Computed values

When MnZn2O3 in Cc is calculated with AK13, the calculated widest gap in the density of states around EF is 1.413 eV and the calculated E_LUMO − E_HOMO is 1.413 eV.

When a neutral vacancy on the Se sublattice (VSe) in ordered CdS0.6Se0.4 in Imm2 (30-atom supercell) is calculated with HSE, the calculated widest gap in the density of states around EF is 2.056 eV and the calculated E_LUMO − E_HOMO is 2.056 eV.